Al18 Ge1 Mg1 Mo9 Zn7 (100) (P1, no. 1) by the study of adsorption in HSE06+D4 (starting from r²SCAN's structures) => adsorption energy ΔE_H calculated with HSE06+D4 -0.87 eV, adsorption energy ΔE_N calculated with HSE06+D4 -1.80 eV, HSE06-D4 adsorption energy of H relative to that of N 0.93 eV
La6 Sn1 Te7 (100) (P21, no. 4) by the study of adsorption in HSE06+D4 (starting from r²SCAN+rVV10's structures) (remark: at this coverage) => adsorption energy ΔE_H calculated with HSE06+D4 -0.37 eV
Pb2 Ru2 Zr3 (001) (I4/mmm, no. 139) by the study of adsorption in HSE06+D4 (starting from r²SCAN's structures) => adsorption energy ΔE_H calculated with HSE06+D4 0.32 eV
Bi1 Zr3 (010) (Cmcm, no. 63) by the study of adsorption in HSE06+D4 (starting from r²SCAN's structures) => adsorption energy ΔE_H calculated with HSE06+D4 -0.30 eV
strontium zinc oxide (101) (Pnma, no. 62) by the study of adsorption in HSE06+D4 (starting from r²SCAN's structures) => adsorption energy ΔE_H calculated with HSE06+D4 0.37 eV
VGaAl2 (I4/mmm), (112) surface by the study of adsorption in HSE06+D4 (starting from r²SCAN+rVV10's structures) => adsorption energy ΔE_H calculated with HSE06+D4 -0.60 eV
Hg1 Pd1 Zr1 (210) (Pnma, no. 62) by the study of adsorption in HSE06+D4 (starting from r²SCAN's structures) => adsorption energy ΔE_H calculated with HSE06+D4 -0.70 eV, HSE06-D4 adsorption energy of OH -1.63 eV, difference in adsorption energies (H minus OH) at the HSE06-D4 level 0.93 eV
Co10 Ni3 Si30 (0001) (R-3m, no. 166) by the study of adsorption in HSE06+D4 (starting from r²SCAN's structures) => adsorption energy ΔE_H calculated with HSE06+D4 -0.64 eV, adsorption energy ΔE_S calculated with HSE06+D4 -0.46 eV, HSE06-D4 adsorption energy of H relative to that of S -0.18 eV
C4 Hf11 N16 Sc9 (001) (C2/m, no. 12) by the study of adsorption in HSE06+D4 (starting from r²SCAN's structures) => adsorption energy ΔE_H calculated with HSE06+D4 0.33 eV
Co5 Ni10 Os1 Te32 (001) (C2/m, no. 12) by the study of adsorption in HSE06+D4 (starting from r²SCAN's structures) => adsorption energy ΔE_H calculated with HSE06+D4 -0.38 eV, adsorption energy ΔE_S calculated with HSE06+D4 0.21 eV, HSE06-D4 adsorption energy of H relative to that of S -0.59 eV
Pd1 Sn2 (110) (Cmce, no. 64) by the study of adsorption in HSE06+D4 (starting from r²SCAN's structures) => adsorption energy ΔE_H calculated with HSE06+D4 0.21 eV, HSE06-D4 adsorption energy of CO -0.86 eV, difference in adsorption energies (H minus CO) at the HSE06-D4 level 1.07 eV
cuprostibite (dicopper antimonide), (001)-oriented surface by the study of adsorption in HSE06+D4 (starting from r²SCAN's structures) => adsorption energy ΔE_H calculated with HSE06+D4 0.53 eV, HSE06-D4 adsorption energy of CO -0.67 eV, difference in adsorption energies (H minus CO) at the HSE06-D4 level 1.19 eV
Cu3 Li1 Mg1 S7 Si2 (010) (Cc, no. 9), slab: large by the study of adsorption in HSE06+D4 (starting from r²SCAN's structures) (remark: at this coverage) => adsorption energy ΔE_H calculated with HSE06+D4 -0.12 eV
Cu2FeSiS4 (Pmn21), (010) surface by the study of adsorption in HSE06+D4 (starting from r²SCAN's structures) => adsorption energy ΔE_H calculated with HSE06+D4 1.26 eV
Ga2 Zr1 (100) (Cmmm, no. 65) by the study of adsorption in HSE06+D4 (starting from r²SCAN's structures) => adsorption energy ΔE_H calculated with HSE06+D4 -0.14 eV, adsorption energy ΔE_N calculated with HSE06+D4 -0.81 eV, HSE06-D4 adsorption energy of H relative to that of N 0.67 eV
Cu10Ge3 (C2/m), (11-4) surface by the study of adsorption in HSE06+D4 (starting from r²SCAN's structures) => adsorption energy ΔE_H calculated with HSE06+D4 -0.42 eV, adsorption energy ΔE_S calculated with HSE06+D4 -1.26 eV, HSE06-D4 adsorption energy of H relative to that of S 0.84 eV
Ba19 Se21 (100) (C2/m, no. 12) by the study of adsorption in HSE06+D4 (starting from r²SCAN+rVV10's structures) => adsorption energy ΔE_H calculated with HSE06+D4 0.49 eV
ordered Ta0.2Nb0.8C (105) (Immm, no. 71) by the study of adsorption in HSE06+D4 (starting from r²SCAN's structures) => adsorption energy ΔE_H calculated with HSE06+D4 0.01 eV
TaVO4 (P2/c), (11-1) surface, slab: large by the study of adsorption in HSE06+D4 (starting from r²SCAN+rVV10's structures) => adsorption energy ΔE_H calculated with HSE06+D4 -0.24 eV
Ag1 Ca1 In1 Tl1 (100) (P21/m, no. 11) by the study of adsorption in HSE06+D4 (starting from r²SCAN's structures) => adsorption energy ΔE_H calculated with HSE06+D4 -0.19 eV, HSE06-D4 adsorption energy of CO -0.83 eV, difference in adsorption energies (H minus CO) at the HSE06-D4 level 0.64 eV
Fe8 O48 Sb1 Y23 (010) (P1, no. 1), slab: large by the study of adsorption in HSE06+D4 (starting from r²SCAN's structures) (remark: on one of two sides that nearly tie) => adsorption energy ΔE_H calculated with HSE06+D4 -0.30 eV
iridium monoboride (100) (Cmcm, no. 63) by the study of adsorption in HSE06+D4 (starting from r²SCAN's structures) => adsorption energy ΔE_H calculated with HSE06+D4 -0.45 eV, adsorption energy ΔE_S calculated with HSE06+D4 -0.72 eV, HSE06-D4 adsorption energy of H relative to that of S 0.28 eV
Ca1 K2 O4 Sn1 (100) (I-4, no. 82) by the study of adsorption in HSE06+D4 (starting from r²SCAN's structures) => adsorption energy ΔE_H calculated with HSE06+D4 0.00 eV
yttrium ruthenate pyrochlore (110) by the study of adsorption in HSE06+D4 (starting from r²SCAN's structures) => adsorption energy ΔE_H calculated with HSE06+D4 -1.48 eV
ε-tungsten semicarbide (11-21) by the study of adsorption in HSE06+D4 (starting from r²SCAN's structures) => adsorption energy ΔE_H calculated with HSE06+D4 -1.20 eV
As1 Pt3 Se5 (0001) (P31m, no. 157) by the study of adsorption in HSE06+D4 (starting from r²SCAN's structures) (remark: at this coverage) => adsorption energy ΔE_H calculated with HSE06+D4 -0.15 eV, adsorption energy ΔE_S calculated with HSE06+D4 0.34 eV, HSE06-D4 adsorption energy of H relative to that of S -0.50 eV
Ca2 Na2 Si1 Te1 (01-12) (R-3m, no. 166), slab: large by the study of adsorption in HSE06+D4 (starting from r²SCAN+rVV10's structures) (remark: at this coverage) => adsorption energy ΔE_H calculated with HSE06+D4 0.35 eV
zinc indium selenide (100) (I-4, no. 82) by the study of adsorption in HSE06+D4 (starting from r²SCAN+rVV10's structures) => adsorption energy ΔE_H calculated with HSE06+D4 0.27 eV
Be1 Cu4 S7 Si2 (010) (Cc, no. 9), slab: large by the study of adsorption in HSE06+D4 (starting from r²SCAN's structures) (remark: at this coverage) => adsorption energy ΔE_H calculated with HSE06+D4 -0.08 eV
CuAlSi2P4 (Pc), (010) surface, slab: large by the study of adsorption in HSE06+D4 (starting from r²SCAN's structures) => adsorption energy ΔE_H calculated with HSE06+D4 -0.34 eV
O9 Sb2 Zn4 (0001) (P-3c1, no. 165) by the study of adsorption in HSE06+D4 (starting from r²SCAN's structures) => adsorption energy ΔE_H calculated with HSE06+D4 0.67 eV
disilver trioxide (110) (Fdd2, no. 43) by the study of adsorption in HSE06+D4 (starting from r²SCAN's structures) => adsorption energy ΔE_H calculated with HSE06+D4 -3.46 eV